First-principles data

Formula, Space group, Method, Formation enthalpy [eV per atom]
Pt3IrSi2, Cm, r²SCAN, -0.78
Y2ZrScP2, Immm, GGA-PBEsol, -1.14